Calculations on trigonal tungsten molybdenum rhenium sulfide (W2MoReS8) (P3m1) (+0.8% (11-20) biaxial strain) with PBE+D3(BJ) yield a density of states within about 0.4 eV of the Fermi energy of 0.253 states/eV per atom, a strain energy of 0.798 meV/atom and a mean in-plane stress (negative in compression) of 1.077 GPa.